When a surface Co atom (bonded to 9 Co, and to N of the adsorbate; 0.2 Å above the adsorbate-free surface's top heavy atom; one of 3 alike) beside adsorbed atomic N on adsorbate-free Co(0001) (adsorption density 1.19 nm⁻²) is calculated with r2SCAN+rVV10, the minimum Co–Co bond length is 2.43 angstrom, the longest Co–Co bond length is 2.55 angstrom and the cobalt–nitrogen bond distance to the adsorbate is 1.78 angstrom.